Simulation summary

Formula	System	Theory	Remark	Shortest bond from adsorbate Se to surface Ir [Å]
H2Se adsorbed on bare Ir(111)	coverage 0.98 per nm², intact	rev-vdW-DF2	at best metastable, as a reacted form is lower in r2SCAN+rVV10	2.47